formula	space group	case	functional	remark	result
C15 LaNi2	-	(1 0 0) facet	the study of adsorption in HSE06 (starting from r²SCAN's structures)	-	energy of adsorption of COOH from the Heyd–Scuseria–Ernzerhof (HSE06) functional -2.57 eV; HSE06 adsorption energy difference (COOH minus HCOO) 0.672 eV; energy of adsorption of HCOO from the Heyd–Scuseria–Ernzerhof (HSE06) functional -3.24 eV
Cu4Ge	I4/m, No. 87	(1 2 1) facet	the study of adsorption in HSE06 (starting from r²SCAN's structures)	-	energy of adsorption of COOH from the Heyd–Scuseria–Ernzerhof (HSE06) functional 0.02 eV; HSE06 adsorption energy difference (COOH minus HCOO) 0.84 eV; energy of adsorption of HCOO from the Heyd–Scuseria–Ernzerhof (HSE06) functional -0.82 eV
Sr3Au3Al2	Cmcm, No. 63	(0 0 1) facet	the study of adsorption in HSE06 (starting from r²SCAN's structures)	-	energy of adsorption of COOH from the Heyd–Scuseria–Ernzerhof (HSE06) functional -1.75 eV; energy of adsorption of HCOO from the Heyd–Scuseria–Ernzerhof (HSE06) functional -3.10 eV; HSE06 adsorption energy difference (COOH minus HCOO) 1.346 eV
SmNiP	P6_3/mmc, No. 194	(10-14) facet	the study of adsorption in HSE06 (starting from r²SCAN's structures)	-	energy of adsorption of COOH from the Heyd–Scuseria–Ernzerhof (HSE06) functional -2.37 eV; HSE06 adsorption energy difference (COOH minus HCOO) 0.739 eV; energy of adsorption of HCOO from the Heyd–Scuseria–Ernzerhof (HSE06) functional -3.11 eV
LaSc2Cu9	R-3m	(0001) surface	the study of adsorption in HSE06 (starting from r²SCAN's structures)	-	energy of adsorption of COOH from the Heyd–Scuseria–Ernzerhof (HSE06) functional -1.67 eV; energy of adsorption of HCOO from the Heyd–Scuseria–Ernzerhof (HSE06) functional -2.64 eV; HSE06 adsorption energy difference (COOH minus HCOO) 0.969 eV
AgSn2Sb3	Cc, No. 9	(0 1 0) facet	the study of adsorption in HSE06 (starting from r²SCAN+rVV10's structures)	-	energy of adsorption of COOH from the Heyd–Scuseria–Ernzerhof (HSE06) functional -0.42 eV; energy of adsorption of HCOO from the Heyd–Scuseria–Ernzerhof (HSE06) functional -0.97 eV; HSE06 adsorption energy difference (COOH minus HCOO) 0.548 eV
AuZnAl	F-43m, No. 216	(1 1 1) facet	the study of adsorption in HSE06 (starting from r²SCAN's structures)	-	energy of adsorption of COOH from the Heyd–Scuseria–Ernzerhof (HSE06) functional -0.92 eV
LiAg7	P4/mmm	(112) surface	the study of adsorption in HSE06 (starting from r²SCAN's structures)	-	energy of adsorption of COOH from the Heyd–Scuseria–Ernzerhof (HSE06) functional -0.63 eV; energy of adsorption of HCOO from the Heyd–Scuseria–Ernzerhof (HSE06) functional -1.91 eV; HSE06 adsorption energy difference (COOH minus HCOO) 1.275 eV
Ta2AuAl3	P6_3/mmc, No. 194	(20-21) facet	the study of adsorption in HSE06 (starting from r²SCAN's structures)	-	energy of adsorption of COOH from the Heyd–Scuseria–Ernzerhof (HSE06) functional -2.29 eV; HSE06 adsorption energy difference (COOH minus HCOO) 1.161 eV; energy of adsorption of HCOO from the Heyd–Scuseria–Ernzerhof (HSE06) functional -3.45 eV
LaCu2Ge2	I4/mmm	(103) surface	the study of adsorption in HSE06 (starting from r²SCAN's structures)	-	energy of adsorption of COOH from the Heyd–Scuseria–Ernzerhof (HSE06) functional -1.17 eV; energy of adsorption of HCOO from the Heyd–Scuseria–Ernzerhof (HSE06) functional -2.33 eV; HSE06 adsorption energy difference (COOH minus HCOO) 1.159 eV
La2Cu4Ge3As	P4mm, No. 99	(1 0 3) facet	the study of adsorption in HSE06 (starting from r²SCAN's structures)	on one of two sides that nearly tie	energy of adsorption of COOH from the Heyd–Scuseria–Ernzerhof (HSE06) functional -1.16 eV; HSE06 adsorption energy difference (COOH minus HCOO) 1.268 eV